Computed values

crystal & symmetry & system & method & remark & result \\
\hline
K$_2$YSbS$_4$ & P2/m, No. 10 & neutral interstitial Cu, 32-atom cell, from the pure elements & r²SCAN+D3(BJ) & - & defect formation energy 1.48 eV \\
strontium zirconium oxide Sr$_2$Zr$_3$O$_8$ & C2/m, No. 12 & (110) surface, 5.6 Å film & r²SCAN+D3(BJ) & - & surface energy per unit area 1.22 J/m^2 \\
ordered Ta$_{0.75}$Nb$_{0.25}$P & Cm, No. 8 & - & r²SCAN & - & calculated band gap 0.00 eV \\
La4GaSb & C2/c & (100) surface, 12.3 Å film & r²SCAN+SOC & - & surface energy per unit area 1.02 J/m^2 \\
LT-TiPtGe & - & Mo-for-Pt substitution, 1 in 8 & r²SCAN+D3(BJ)-ATM & - & total spin moment m$_s$ of the cell 4 μ_B; largest local magnetic moment (spin contribution) 0.755 μ_B \\
HfIrAl2 & Cmcm & Au substituting for Ir, 1 in 8 & r²SCAN & - & unit cell dimension a 4.163 angstrom; lattice parameter b 9.647 angstrom; unit-cell parameter c 6.704 angstrom; ⟨d⟩ from the doped site to its 9 NNs 2.722 angstrom; volume change per atom 0.294 % \\
LaYPd$_6$ intermetallic & P4/mmm, No. 123 & neutral Y-on-Pd antisite defect (next to 8 Pd and 4 Y), 32-atom cell & mTASK & - & density of states within about 0.4 eV of the Fermi energy 0.213 states/eV per atom \\
HgSbTeI & Cm & (010) surface, 10.6 Å film & LDA & doubtful: it includes the strain energy of another functional's geometry & surface energy per unit area 0.42 J/m^2 \\
Ga$_4$NP$_2$As & Cm, No. 8 & (010) surface, 3.7 Å film & PBEsol & - & IP 5.71 eV \\
ScRuCoP2 & I-4m2 & (100) surface, 5.7 Å film & r²SCAN+rVV10 & - & surface energy per unit area 2.26 J/m^2 \\
ordered BiOCl$_{0.5}$Br$_{0.5}$ & P4mm, No. 99 & - & rev-vdW-DF2 & - & mean atomic volume 20.0 Å3/atom \\
Ni$_5$SiSe$_2$ & I4/mmm, No. 139 & - & v2-sregTM & - & calculated band gap 0.00 eV \\
ZnPS3 & P-1 & sheet, 2 layers & r²SCAN+D3(BJ) & - & average electron effective mass 0.62 m_0 \\
D022 MoNi$_3$ & I4/mmm, No. 139 & - & MACE-MPA-0 (machine-learned potential) & - & K$_0$ 254 GPa \\
Ti6PdAu & Pm-3 & Li substituting for Pd, 1 in 4 & HSE06 & - & density of states within about 0.4 eV of the Fermi energy 0.785 states/eV per atom \\
SnTeS$_4$ & C2/m, No. 12 & 2D form, 2 layers & r²SCAN+D3(BJ) & - & CBM depth below vacuum 5.12 eV \\
Au4In3Sb & I4/mmm & neutral Au vacancy (next to 4 In and 2 Sb), 32-atom cell, from the pure elements & HSE06 & doubtful: it includes the strain energy of another functional's geometry & defect formation energy 0.30 eV \\
Ti$_8$PbSi$_3$N$_4$ & R$\bar{3}$m, No. 166 & - & HSE06 & - & E$_f$ -1.08 eV atom⁻¹ \\
Ta2Co3Al3 & P-4m2 & Ga substituting for Co (next to 4 Al, 4 Co and 4 Ta), 1 in 12 & PBEsol+DMFT & - & maximum long-time d-shell magnetic moment in the paramagnetic phase 0.542 μ_B; largest unscreened (instantaneous) d-shell local moment 1.528 μ_B \\
calcium nickel aluminum silicide Ca$_3$NiAl$_3$Si$_2$ & P$\bar{6}$2m, No. 189 & (10$\bar{1}$0) surface, 17.7 Å film & PBEsol & - & vacuum work function 3.06 eV \\
La$_4$AsTe$_3$ & I4/mmm, No. 139 & - & PET-MAD-S 1.6 (machine-learned potential) & - & elastic modulus C$_{44}$ 12.37 GPa; Hill-averaged Poisson ratio 0.309 \\
Li$_2$SnS$_2$Se & Cmc2$_1$, No. 36 & - & PBEsol+D3 & - & average electron effective mass 0.40 m_0 \\
MnAgZn intermetallic & P4/nmm, No. 129 & - & vdW-DF2 & - & density of states within about 0.4 eV of the Fermi energy 0.623 states/eV per atom \\
rubidium sodium zinc sulfide RbNaZnS$_2$ & C2/c, No. 15 & Ag-for-Zn substitution, 1 in 6 & r²SCAN+D4 & - & total spin moment m$_s$ of the cell 1 μ_B; largest local magnetic moment (spin contribution) 0.210 μ_B \\